Computed values

O-enriched TiN(001)/monoclinic HfO$_{2}$(010)/TiN(001) heterostructure (O excess of 3.7 nm⁻²), Ti atom (bonded to 1 O at 1.95 Å, 4 N at 2.04 to 2.26 Å and 1 C at 2.08 Å; bonded to the added C; in the electrode's outer plane) at C on N's site (in the electrode's outer plane) in a stack | PBEsol ΔSCF on r2SCAN geometries (remark: atoms' shifts narrowly missed their lab check; one small model of the interface) | Ti 2p core-level shift relative to the same atom in the defect-free structure: -0.13 eV | Ti 2p chemical shift due to initial-state effects, relative to the same atom in the defect-free system: -0.30 eV | final-state contribution to the Ti 2p core-level shift relative to the same atom without the defect: 0.17 eV
anatase TiO2 (I41/amd), Sn on Ti's site, charge 0, atom: Ti with 6 O at 1.90 to 2.01 Å, 3.8 Å from the defect | PBEsol ΔSCF on r2SCAN geometries (remark: such values missed their lab check, which had only other elements) | Ti 2p core-level binding energy shift from the defect-free crystal: -0.03 eV
O-enriched TiN(001)/monoclinic ZrO$_{2}$(010)/TiN(001) heterostructure (O excess of 5.5 nm⁻²), Ti atom (bonded to 5 N at 1.96 to 2.16 Å and 1 O at 2.16 Å; bonded to the added O; 2.2 Å into the electrode from the electrode's outer plane) at O on N's site (4.3 Å into the electrode from the electrode's outer plane) in a stack | LAK ΔSCF on r2SCAN geometries (remark: atoms' shifts narrowly missed their lab check; one small model of the interface) | Ti 2p core-level shift relative to the same atom in the defect-free structure: 0.11 eV